r²SCAN+rVV10 predicts that O-deficient, Sr-doped monoclinic Hf₀.₅Zr₀.₅O₂ (P21/c), 3.12% of cation sites holding Sr and 1.56% of O sites empty for charge neutrality (epitaxially strained to the (001) plane of the polar phase at -3% biaxial strain, in its own lowest-energy orientation, single Zr₁₆Hf₁₅SrO₆₃ SQS) has an O effective coordination number of 3.3 and a mean bond distance of O to its bonded neighbours of 2.106 angstrom. r²SCAN+rVV10 predicts that Gd-substituted Pbca Hf₀.₅Zr₀.₅O₂ (antipolar orthorhombic), Gd/(all cations) = 18.8%, compensating O vacancy site fraction = 4.69% (fully relaxed, single Hf₁₃Zr₁₃Gd₆O₆₁ SQS) (remark: the antipolar phase is strongly distorted; a more distorted form of the stress-free antipolar phase is lower) has an O effective coordination number of 3.4 and a mean bond distance of O to its bonded neighbours of 2.156 angstrom. r²SCAN+rVV10 gives O-deficient, Al-doped monoclinic Hf₀.₅Zr₀.₅O₂ (P21/c), 6.25% of cation sites holding Al and 1.56% of O sites empty for charge neutrality (epitaxially strained to the (111) plane of the polar phase at +3% biaxial strain, in its own lowest-energy orientation, single Hf₁₅Zr₁₅Al₂O₆₃ SQS) an O effective coordination number of 3.3 and a mean bond distance of O to its bonded neighbours of 2.112 angstrom. r²SCAN+rVV10 predicts that Ti-substituted Pbca Hf₀.₅Zr₀.₅O₂ (antipolar orthorhombic), Ti/(all cations) = 6.25% (epitaxially strained to the (001) plane of the polar phase at 0% biaxial strain, in its own lowest-energy orientation, single Hf₁₅Zr₁₅Ti₂O₆₄ SQS) has an O effective coordination number of 3.4 and a mean bond distance of O to its bonded neighbours of 2.129 angstrom. r²SCAN+rVV10 predicts that antipolar orthorhombic (Pbca) ZrO2 with La on 12.5% of the cation sites, Si on 6.25% of the cation sites and compensating vacancies on 3.12% of the O sites (stress-free, one quasi-random Zr26La4Si2O62 cell) has an O effective coordination number of 2.9 and a mean bond distance of O to its bonded neighbours of 2.094 angstrom. r²SCAN+rVV10 predicts that monoclinic (P21/c) HfO2 with Gd on 6.25% of the cation sites and Nb on 6.25% of the cation sites (stress-free, one quasi-random Hf28Gd2Nb2O64 cell) has an O effective coordination number of 3.4 and a mean bond distance of O to its bonded neighbours of 2.127 angstrom. r²SCAN+rVV10 gives Hf₀.₅Zr₀.₅O₂:Mg (Pca2₁, 3.12% cation-site substitution, 1.56% of O sites vacant for charge balance) (epitaxially strained to the (001) plane of the polar phase at -2% biaxial strain, in its own lowest-energy orientation, single Zr₁₆Hf₁₅MgO₆₃ SQS) an O effective coordination number of 3.4 and a mean bond distance of O to its bonded neighbours of 2.131 angstrom. r²SCAN+rVV10 predicts that t-phase Hf₀.₅Zr₀.₅O₂ (P42/nmc) with 6.25% Er (cation-site basis) and 1.56% compensating O vacancies (O-site basis) (epitaxially strained to the (001) plane of the polar phase at -2% biaxial strain, in its own lowest-energy orientation, single Hf₁₅Zr₁₅Er₂O₆₃ SQS) has an O effective coordination number of 3.5 and a mean bond distance of O to its bonded neighbours of 2.149 angstrom. r²SCAN+rVV10 gives antipolar orthorhombic (Pbca) HfO2 with Gd on 6.25% of the cation sites, Sc on 6.25% of the cation sites and compensating vacancies on 3.12% of the O sites (stress-free, one quasi-random Hf28Gd2Sc2O62 cell) an O effective coordination number of 3.4 and a mean bond distance of O to its bonded neighbours of 2.128 angstrom. r²SCAN+rVV10 predicts that P42/nmc ZrO₂ containing 3.12 cation% La, 3.12 cation% Al and compensating vacancies on 1.56% of O sites (fully relaxed, single Zr₃₀LaAlO₆₃ SQS) has an O effective coordination number of 3.2 and a mean bond distance of O to its bonded neighbours of 2.138 angstrom. r²SCAN+rVV10 gives O-deficient, Ba-doped monoclinic Hf₀.₅Zr₀.₅O₂ (P21/c), 3.12% of cation sites holding Ba and 1.56% of O sites empty for charge neutrality (epitaxially strained to the (001) plane of the polar phase at -3% biaxial strain, in its own lowest-energy orientation, single Zr₁₆Hf₁₅BaO₆₃ SQS) an O effective coordination number of 3.3 and a mean bond distance of O to its bonded neighbours of 2.106 angstrom. r²SCAN+rVV10 predicts that antipolar orthorhombic (Pbca) ZrO₂ co-doped with 12.5 cat.% Sc and 12.5 cat.% Ta (fully relaxed, single Zr₂₄Sc₄Ta₄O₆₄ SQS) has an O effective coordination number of 3.4 and a mean bond distance of O to its bonded neighbours of 2.129 angstrom. r²SCAN+rVV10 gives polar orthorhombic (Pca21) Hf0.5Zr0.5O2 with Sm on 12.5% of the cation sites and compensating vacancies on 3.12% of the O sites (stress-free, one quasi-random Hf14Zr14Sm4O62 cell) (remark: the polar phase is strongly distorted) an O effective coordination number of 3.4 and a mean bond distance of O to its bonded neighbours of 2.153 angstrom. r²SCAN+rVV10 predicts that monoclinic (P21/c) Hf0.5Zr0.5O2 with Ce on 6.25% of the cation sites (clamped to the polar phase's (111) plane at +1% biaxial strain, in its own lowest orientation, one quasi-random Hf15Zr15Ce2O64 cell) has an O effective coordination number of 3.3 and a mean bond distance of O to its bonded neighbours of 2.132 angstrom. r²SCAN+rVV10 predicts that O-deficient, La-doped monoclinic Hf₀.₅Zr₀.₅O₂ (P21/c), 12.5% of cation sites holding La and 3.12% of O sites empty for charge neutrality (epitaxially strained to the (001) plane of the polar phase at -2% biaxial strain, in its own lowest-energy orientation, single Hf₁₄Zr₁₄La₄O₆₂ SQS) has an O effective coordination number of 3.2 and a mean bond distance of O to its bonded neighbours of 2.124 angstrom. r²SCAN+rVV10 predicts that Hf₀.₅Zr₀.₅O₂:Sr (Pca2₁, 6.25% cation-site substitution, 3.12% of O sites vacant for charge balance) ((001) film, εxx = εyy = 0%, single SQS cell (Hf₁₅Zr₁₅Sr₂O₆₂)) has an O effective coordination number of 3.3 and a mean bond distance of O to its bonded neighbours of 2.134 angstrom.